First-principles data

With r²SCAN, we obtain for Al2InGa2P3As2 in Cm (remark: doubtful: it includes the strain energy of another functional's geometry) a heat of formation of -0.53 eV/atom.
Calculations on the (001) face of NiFe in P2/m (6.2 Å film) with CHGNet 0.3.0 (machine-learned potential) yield a surface energy per unit area of 1.16 J m-2.
Calculations on a neutral Se vacancy in BaNiSe2 in R-3m (32-atom cell, from the pure elements) with PET-OMat-S (machine-learned potential) yield a defect formation energy of 1.28 eV.
Calculations on a sheet of WMo2S3Se3 with GGA-PBE yield a heat of formation of -0.76 eV/atom.
With GGA-PBEsol, we obtain for the (001) surface of NaMgF3 in Pnma (5.3 Å film) a surface energy per unit area of 0.63 J m-2.
With GGA-PBE, we obtain for FeTi2S4 in C2/m an average volume per atom of 15.5 A^3/atom.
Experimentally, the (111) surface of Cu (Fm-3m) has a work function of 4.86 eV (single crystal, (111) face, photoelectric). Calculations on the (111) face of Cu (12.6 Å film) with PBE+D3 yield a workfunction of 4.78 eV.
With GGA-PBE, we obtain for TiRuNiAl in P4mm a heat of formation of -0.65 eV/atom.